Computed values

In3C2 (Pmmm); r²SCAN; average volume per atom: 19.6 Å³/atom